First-principles data

Formula & Symmetry & System & Functional & Result \\
\hline
NbWSi4 & Cmmm & - & DFT-PBE & mean density of states in a window of roughly ±0.2 eV centred on E$_F$ 0.254 states/eV per atom \\
Al2InGa9N12 & Cm & - & SevenNet-0 (machine-learned potential) & modulus of rigidity (Hill average) 88.22 GPa; polycrystalline Young's modulus (Hill) 226.8 GPa; maximum zone-centre phonon frequency ω$_{max}$ of the modelled cell 698.8 cm⁻¹; ΔH$_{mix}$ relative to InGa$_3$N$_4$ (Cm) and AlGa$_3$N$_4$ (Cm) -6.901 meV atom⁻¹; Poisson's ratio (Voigt–Reuss–Hill average) 0.286; H$_V$ (empirical estimate) 13.32 GPa \\
ordered Na$_{0.5}$Li$_{0.5}$Pt$_2$ & No. 216 & neutral Pt$_{\mathrm{Li}}$ defect, 24 atoms per supercell & DFT-PBEsol & mean density of states in a window of roughly ±0.4 eV centred on E$_F$ 0.565 states/eV per atom \\
CoRuV$_2$Ge$_2$(1 0 0) slab & No. 31 & 3.8-Å-thick slab & DFT-PBEsol & surface energy γ 2.0 J m⁻² \\